First-principles data

TASK on r2SCAN geometries gives the F-43m SiGe host with vanadium incorporated at 3.12% of the germanium lattice positions (7.3×10²⁰ cm⁻³) (ordered alloy supercell, periodic charge-neutral doping, pristine r2SCAN lattice constants, SOC not included) (remark: not checked against measurements) an ε̄_d(min) − E_V of the V d level in the conduction band, minority spin of 2.36 eV, a minority-spin V d conduction-band level bottom above the VBM of 1.83 eV, a top of the minority-spin V d level in the conduction band above the valence band edge of 2.70 eV, a filling of the minority-spin CB level with V d character of 0.0 % and a percentage of the minority-spin V d level in the conduction band residing on the V atom of 29 %.